La3NbO7 (#63) by r2SCAN → orientationally averaged clamped-ion permittivity 4.68
Cu2MgIn2S5 (#8) by r2SCAN → orientationally averaged clamped-ion permittivity 7.35
Ba3SnO5 (#140) by r2SCAN → orientationally averaged clamped-ion permittivity 3.86
α-Ga4GeO8 by r2SCAN → orientationally averaged clamped-ion permittivity 3.60, mean static relative permittivity ε_s 9.9, mean energy ⟨ħω⟩ of the polar phonon modes 76 meV, ⟨ħω_ph⟩ 51 meV
LaAuSn (F-43m) by r2SCAN → orientationally averaged clamped-ion permittivity 25.68
ordered Ba0.5Sr0.5NiO3 (#187) by r²SCAN+U and r²SCAN → orientationally averaged clamped-ion permittivity 5.54
Ba3Sr3Sb4As2 (#189) by r²SCAN+rVV10 and r²SCAN → orientationally averaged clamped-ion permittivity 9.70
Mg(BF4)2 (C2/m) by r2SCAN → orientationally averaged clamped-ion permittivity 1.80, mean static relative permittivity ε_s 3.5, mean energy ⟨ħω⟩ of the polar phonon modes 85 meV, ⟨ħω_ph⟩ 58 meV